Calculated properties

GW (G0W0 from PBE) predicts that BiNbI8 in C2/m has a calculated electronic band gap of 0.9 eV.
HSE06@PBE predicts that ordered Sn0.5Ge0.5Se0.25Te0.75 in Pm (-1.5% uniaxial strain along [100]) has a calculated electronic band gap of 0.4 eV.
LAK predicts that ZrO2 in P4_2/nmc has a calculated electronic band gap of 4.7 eV. Measurements on it find a band gap of 5.8 eV (tetragonal).
HSE06 hybrid DFT gives Al3BSb2As2 in Pmm2 (remark: doubtful: the step to a band edge, which was taken from another method's bands, may not hold here) a calculated electronic band gap of 0.6 eV.
r2SCAN meta-GGA gives TiSi in F-43m (at 12 GPa) (remark: doubtful: so small a gap may close between the k-points) a calculated electronic band gap of 0.1 eV. Experimentally, TiSi (Pnma) at ambient pressure has a band gap of 0 eV (metallic, no gap).
HSE06 hybrid DFT gives TaNbO5 in Immm (at 4.5 GPa) a calculated electronic band gap of 3.2 eV.
GW (G0W0 from PBEsol) predicts that ordered Al0.25Ga0.75P in P-43m (+2.4% biaxial strain in the (001) plane, other dimensions held) has a calculated electronic band gap of 1.9 eV.
HSE06@PBE gives KLaHf2O6 in P4/mmm (at 6 GPa) a calculated electronic band gap of 5.3 eV.